[r2SCAN meta-GGA] Ir7Ni (Fm-3m): total magnetic moment per atom = 0.32 μB/atom
[GGA-PBEsol] Sn2RuMn5Sc4 (C2/m): total magnetic moment per atom = 0.76 μB/atom
[GGA-PBEsol] MnCa3C4 (C2/m): total magnetic moment per atom = 0.24 μB/atom
[PBEsol+SOC] VClBr3 (Pmn21): total magnetic moment per atom = 0.20 μB/atom
[HSE06 hybrid DFT] BaSrCaFeS6 (F-43m): total magnetic moment per atom = 0.40 μB/atom
[r2SCAN meta-GGA] ordered CuSn0.5Si0.5O3 (Pmm2), [100], [010] shear strain component = +2.25% (remark: not the ground state; doubtful: it relaxed to a cell whose proportions differ from the given one's by over 8%): total magnetic moment per atom = 0.20 μB/atom
[DFT-LDA] InMn (P6/mmm), under uniaxial strain of -1% in the [11-20] direction: total magnetic moment per atom = 1.51 μB/atom
[r2SCAN meta-GGA] IrBaF6 (R-3m), under biaxial strain of +1.5% in the (11-20) plane: total magnetic moment per atom = 0.12 μB/atom
[GGA-PBEsol] AlNiRuTi (F-43m), lattice parameters set to TiRuRhAl values: total magnetic moment per atom = 0.00 μB/atom
[HSE06 hybrid DFT] Ru2VSi (Fm-3m) (remark: not the ground state): total magnetic moment per atom = 0.25 μB/atom
[HSE06 hybrid DFT] ordered MgMnS1.5Te0.5 (Pm): total magnetic moment per atom = 0.00 μB/atom
[rMS-RPBEl] VTl2F4 (I4/mmm), +2.4% biaxial strain in the (001) plane, other dimensions held: total magnetic moment per atom = 0.43 μB/atom